First-principles data

HfW2CN2 in P3m1 by r2SCAN meta-GGA → formation energy -0.46 eV per atom
Sr2ZrTiO6 in I4/m by DFT (PBEsol) → formation energy -3.34 eV per atom
Ga6Se2Te7 in C2/m by rev-vdW-DF2 → formation energy -0.23 eV per atom
AuInSn2 in P-3m1 by PET-OMat-S (machine-learned potential) → formation energy -0.07 eV per atom
Ba4V2O7 in P21/c by PBE+U → formation energy -2.82 eV per atom
NbMoS2Se2 in P-6m2 by DFT (PBE) (remark: doubtful: it includes the strain energy of another functional's geometry) → formation energy -0.84 eV per atom
AuCuSb in P4/nmm by MACE-MPA-0 (machine-learned potential) (remark: doubtful: it relaxed to a cell whose proportions differ from the given one's by over 8%) → formation energy 0.05 eV per atom
MgY2Se4 in Fd-3m by AM05 → formation energy -1.68 eV per atom
Hg6TeS2Se3 in Cm by DFT (PBE) (remark: doubtful) → formation energy -0.06 eV per atom
Sn2Hg3Se4Te in I4mm by DFT-LDA → formation energy -0.24 eV per atom
cubic double perovskite ScPb2TaO6 by DFT (PBE) → formation energy -2.33 eV per atom
W3MoGeSi7 in Imm2 by r2SCAN meta-GGA (remark: doubtful: it includes the strain energy of another functional's geometry) → formation energy -0.28 eV per atom
Pb2ZnReO6 in Fm-3m by MS2 (remark: doubtful: it includes the strain energy of another functional's geometry) → formation energy -1.36 eV per atom
HgBi2TiO6 in P4mm by DFT-LDA (remark: doubtful: it includes the strain energy of another functional's geometry) → formation energy -1.87 eV per atom
ScCu3S3 in R-3 by DFT (PBEsol) → formation energy -0.85 eV per atom
BaPbTi2O6 in Pm by DFT (PBE) (remark: doubtful: it includes the strain energy of another functional's geometry) → formation energy -2.89 eV per atom